- Mn2ZnC (space group R-3m): HISS DOS within ~0.2 eV of EF 0.258 states/eV per atom, spin polarization near EF -6.94 %, largest local spin magnetic moment μ_spin 3.000 μ_B
- RhPt2Al3 (space group P4/mmm), (110) surface, 10.3 Å film: DFT (r2SCAN) DOS within ~0.2 eV of EF 0.297 states/eV per atom
- HfNbNiSi2 (space group C2/m), (010) surface, 3.8 Å film: hybrid DFT (HSE06) DOS within ~0.2 eV of EF 0.253 states/eV per atom
- Hf3Zr3AuSb2 (space group P-62m): EV93 DOS within ~0.2 eV of EF 0.584 states/eV per atom
- Co2Ni3Cu2(100) surface (space group I4mm), 4.9 Å thin film: DFT (r2SCAN) DOS within ~0.2 eV of EF 0.820 states/eV per atom, spin polarization near EF -63.23 %, largest local spin magnetic moment μ_spin 2.102 μ_B
- HfZr4Zn(110) surface (space group P4/mmm), 4.4 Å thin film: hybrid DFT (HSE06) DOS within ~0.2 eV of EF 1.029 states/eV per atom
- Hf2CuSi4(001) surface (space group Cmcm), 5.5 Å thin film: hybrid DFT (HSE06) (remark: doubtful) DOS within ~0.2 eV of EF 0.440 states/eV per atom
- chromium diphosphide (CrP2), (100)-cut slab, approximately 7 Å thick, with W on the outermost Cr sites: BEEF-vdW DOS within ~0.2 eV of EF 0.550 states/eV per atom
- Ti3Fe4Ga (space group P4/mmm): PBEsol+SOC DOS within ~0.2 eV of EF 0.603 states/eV per atom
- NbVMo3 (space group Cmcm), (001) surface, 8.8 Å film: BEEF-vdW DOS within ~0.2 eV of EF 0.799 states/eV per atom
- In6Ga2Bi (space group C2/m): DFT (PBEsol) (remark: doubtful) DOS within ~0.2 eV of EF 0.433 states/eV per atom
- lanthanum(II) bromide (LaBr2) (space group R3m), two-dimensional crystal, layer count 4: BEEF-vdW DOS within ~0.2 eV of EF 1.603 states/eV per atom
- MgSc2B6(10-10) surface (space group P6/mmm), 4.7 Å thin film: DFT (PBEsol) DOS within ~0.2 eV of EF 0.449 states/eV per atom
- Hf2PdP2 (space group P63/mmc): hybrid DFT (HSE06) DOS within ~0.2 eV of EF 0.149 states/eV per atom
- Co3Cu2Al8(110) surface (space group Cmmm), 19.6 Å thin film: r2SCAN+rVV10 DOS within ~0.2 eV of EF 0.355 states/eV per atom
- Pd2Ag5(001) surface (space group C2/c), 3.7 Å thin film: r2SCAN+SOC DOS within ~0.2 eV of EF 0.422 states/eV per atom